Within r2SCAN meta-GGA, BaAuO2 (No. 12) is found to have a smallest interatomic separation of 2.018 Å.
Within r2SCAN meta-GGA, a (100)-oriented surface of TiIrAl2 (No. 119) (9.7-Å-thick slab) is found to have a density of states N(E) averaged over approximately EF ± 0.2 eV of 0.577 states/eV per atom.
Within HSE06 hybrid DFT, a neutral K interstitial in KCrS2 (R3m) (28-atom cell) is found to have a theoretical largest spacing between adjacent energy levels near the Fermi level of 2.171 eV, a theoretical electronic gap between occupied and empty levels of 0.000 eV, a cell spin magnetic moment of 22 μB and a maximum spin magnetic moment on a single atom of 3.307 μB.
Within DFT (PBEsol), a neutral Br vacancy in hexagonal LaBr3 (P63/m) (24-atom cell, Br-rich) is found to have a ΔEf of 3.49 eV.
Within BLYP, Cd substituting for Ir in NaBaIrH6 (F-43m) (1 in 4) is found to have a theoretical largest spacing between adjacent energy levels near the Fermi level of 2.070 eV and a theoretical electronic gap between occupied and empty levels of 0.000 eV.
Within r2SCAN meta-GGA, Mn_Si in Ru2Si (No. 62) (1 in every 8 substituted) is found to have a lattice parameter a of 5.239 Å, a unit-cell parameter b of 3.995 Å, a lattice parameter c of 7.450 Å, an average of the 10 shortest interatomic distances from the doping site of 2.540 Å and a ΔV/V (per-atom volumes) of -0.265 %.
Within r2SCAN meta-GGA, the (110) surface of NiBi2 (Pa-3) (6.9 Å film) is found to have a density of states N(E) averaged over approximately EF ± 0.4 eV of 0.493 states/eV per atom.
Within DFT-LDA, a (100)-oriented surface of ordered CdSe0.5Te0.5 (No. 31) (4.5-Å-thick slab) is found to have an IP of 5.76 eV.